Computed values

With ωB97M-V//ωB97X-D3(BJ), we obtain for gaseous TiCl(NMe2)⁻ (anion of: chloro(dimethylamido)titanium) (remark: a ground state's spin is unsure) a ground-state spin multiplicity of 2.
With r2SCAN+rVV10, we obtain for free-standing 1T-SnSe2 ML with O2 in place of one Se atom a most stable charge with Fermi level in mid gap of 0.00 e.
With PW6B95-D3(BJ)//ωB97X-D3(BJ), we obtain for IrH(CO)3 + HCl → IrH2Cl(CO)3 (gas phase, oxidative addition) (remark: the same calculation in ωB97M-V missed its lab check on transition metals' reaction enthalpies) a reaction enthalpy at 298 K of -72.9 kJ/mol.
With PBE0-D3(BJ)/SMD//B3LYP-D4, we obtain for Ge–Ge bond rupture on OH⁻ attack in aqueous medium (germanium represented by the cluster GeH2(GeH3)–GeH3) (3 extra explicit H2O, [etchant] = 1 M, direct route, no adduct) (remark: this method missed its lab check; the change with temperature is unreliable; ωB97M-V's barriers for Ge and SiGe are far above those from measured etch rates) a log10 of the Eyring rate per bond in s⁻¹ (80 °C, 1 mol/L of etchant) of -4.4.